With optB88-vdW, we obtain for Hf5CN4 [C2/m] a near-Fermi-level density of states (DOS, window half-width ≈ 0.2 eV) of 0.275 states/eV per atom.
With DFT-PBEsol, we obtain for YbCu2Si2 [I4/mmm, #139] a near-Fermi-level density of states (DOS, window half-width ≈ 0.2 eV) of 1.202 states/eV per atom.
Calculations on the (10-10) surface of LuAuIn [P-62m] (6.7 Å film) with hybrid DFT (HSE06) (remark: doubtful) yield a near-Fermi-level density of states (DOS, window half-width ≈ 0.2 eV) of 0.504 states/eV per atom.
Calculations on a (1 1 0)-oriented surface of TaSe4 [P4/mcc, #124] (16.7 Å thick film) with DFT (r2SCAN) yield a near-Fermi-level density of states (DOS, window half-width ≈ 0.2 eV) of 0.260 states/eV per atom.
With DFT (LDA), we obtain for a (1 0 0)-oriented surface of Ca5LaN4 [C2/m, #12] (22.7 Å thick film) a near-Fermi-level density of states (DOS, window half-width ≈ 0.2 eV) of 0.309 states/eV per atom.
With DFT-PBEsol, we obtain for a (3 1 1)-oriented surface of Ra2Sn [Fm-3m, #225] (10.2 Å thick film) a near-Fermi-level density of states (DOS, window half-width ≈ 0.2 eV) of 0.939 states/eV per atom.
Calculations on a (1 1 0)-oriented surface of Zr4AuAg [P4/mmm, #123] (9.2 Å thick film) with MS-B86bl yield a near-Fermi-level density of states (DOS, window half-width ≈ 0.2 eV) of 1.389 states/eV per atom.
With r2SCAN+D3(BJ), we obtain for a (0 1 0)-oriented surface of Ta2Mo2C3 [C2/m, #12] (6.2 Å thick film) a near-Fermi-level density of states (DOS, window half-width ≈ 0.2 eV) of 0.591 states/eV per atom.
Calculations on a (1 1 0)-oriented surface of La3Zn2 [I4/mmm, #139] (7.9 Å thick film) with DFT-PBEsol (remark: doubtful) yield a near-Fermi-level density of states (DOS, window half-width ≈ 0.2 eV) of 0.896 states/eV per atom.
With HSEsol, we obtain for a (1 0 0)-oriented surface of NiCu [Pnma, #62] (3.5 Å thick film) a near-Fermi-level density of states (DOS, window half-width ≈ 0.2 eV) of 0.227 states/eV per atom, a degree of spin polarisation around EF of -16.77 % and a maximum spin magnetic moment on a single atom of 0.928 Bohr magnetons.
With rVV10, we obtain for a two-dimensional structure of BiTeSe4 [P-1, #2] (3 ML) a near-Fermi-level density of states (DOS, window half-width ≈ 0.2 eV) of 0.584 states/eV per atom.
With DFT (r2SCAN), we obtain for a (1 0 0)-oriented surface of VPt4 [I4/m, #87] (9.2 Å thick film) a near-Fermi-level density of states (DOS, window half-width ≈ 0.2 eV) of 0.799 states/eV per atom.
Calculations on the (101) surface of PdAuAl4 [P4/mmm] (10.3 Å film) with hybrid DFT (HSE06) yield a near-Fermi-level density of states (DOS, window half-width ≈ 0.2 eV) of 0.311 states/eV per atom.
With DFT (r2SCAN), we obtain for SrCoSi [P4/nmm] a near-Fermi-level density of states (DOS, window half-width ≈ 0.2 eV) of 0.521 states/eV per atom.
Calculations on a (11-20)-oriented surface of YAuSi [P6_3mc, #186] (6.4 Å thick film) with optB88-vdW (remark: doubtful) yield a near-Fermi-level density of states (DOS, window half-width ≈ 0.2 eV) of 0.649 states/eV per atom.
With DFT-PBEsol, we obtain for the (101) surface of Mg4GaSn [P4/mmm] (15.2 Å film) (remark: doubtful) a near-Fermi-level density of states (DOS, window half-width ≈ 0.2 eV) of 0.380 states/eV per atom.
Calculations on a (0 0 1)-oriented surface of YbAuIn2 [Cmcm, #63] (15.0 Å thick film) with MS-PBEl (remark: doubtful) yield a near-Fermi-level density of states (DOS, window half-width ≈ 0.2 eV) of 0.463 states/eV per atom.
Calculations on the (101) surface of Tb2BiO2 [I4/mmm] (7.4 Å film) with DFT-PBEsol yield a near-Fermi-level density of states (DOS, window half-width ≈ 0.2 eV) of 2.686 states/eV per atom, a degree of spin polarisation around EF of -95.59 % and a maximum spin magnetic moment on a single atom of 5.770 Bohr magnetons.
Calculations on a (1 0 0)-oriented surface of RbO2F2 [C2/m, #12] (13.3 Å thick film) with DFT (LDA) yield a near-Fermi-level density of states (DOS, window half-width ≈ 0.2 eV) of 0.245 states/eV per atom.
Calculations on the (010) surface of Cd2SSe [Pmmn] (11.0 Å film) with DFT (LDA) yield a near-Fermi-level density of states (DOS, window half-width ≈ 0.2 eV) of 0.211 states/eV per atom.
Calculations on YZr4Ru5 [P4/mmm, #123] with BEEF-vdW yield a near-Fermi-level density of states (DOS, window half-width ≈ 0.2 eV) of 0.301 states/eV per atom.
With HISS, we obtain for ZrAuGa [P-6m2] a near-Fermi-level density of states (DOS, window half-width ≈ 0.2 eV) of 0.225 states/eV per atom.
Calculations on a (1 1 0)-oriented surface of Mg2Rh [I4/mmm, #139] (4.5 Å thick film) with DFT (r2SCAN) yield a near-Fermi-level density of states (DOS, window half-width ≈ 0.2 eV) of 0.676 states/eV per atom.
Calculations on a (100)-oriented film of HfZrCoAs (approximately 10 Å thick, indexed in the ordered unit cell, with Sb on the outermost As sites) with DFT-PBEsol yield a near-Fermi-level density of states (DOS, window half-width ≈ 0.2 eV) of 0.798 states/eV per atom.